compound; symmetry; system; method; remark; result
cubic GaMn3N; Pm-3m; magnetic moments reversed on every other (111) plane; r2SCAN; doubtful: it includes the strain energy of another functional's geometry; energy relative to the FM-initialized state -188.6 meV per Mn atom
monoclinic GeIn2O7Si; C2/m; ordering with C2/m symmetry, 100% of pairs unlike; PBE; -; average volume per atom 12.9 Å3/atom
Hf2N2S; P-3m1; -; HSE06@PBE; -; theoretical lowest direct bandgap 3.103 eV
tetragonal NbO4Sc; P-4m2; -; PBE; -; formation energy per atom -2.96 eV per atom